DFT results

Formula; Case; Theory; Remark; Result
the reaction AlH2(dmap)* → AlH(dmap)* + H* on Al-terminated Ni2Al3(10-11); dmap: 1-dimethylamino-2-propoxide; RPBE//rev-vdW-DF2; -; "energy barrier for the surface reaction from the adsorbed initial state 0.48 eV; apparent activation energy relative to the gas-phase reactant -0.92 eV"
InP (indium(III) phosphide); substitutional Ga impurity at the P site, charge 0, spin 1, about C3v symmetry, nucleus: In with 1 Ga at 2.54 Å and 3 P at 2.57 Å, 2.54 Å from the atom with the most spin; HSE06 hybrid DFT; the ground state is unsure; "Voronoi spin population of the atom 0.000 electrons; spin-up minus spin-down s occupation in the atom's PAW sphere -0.010 electrons; p-orbital spin population in the atom's PAW sphere -0.012 electrons; d contribution to the site's PAW-sphere spin magnetisation 0.012 electrons"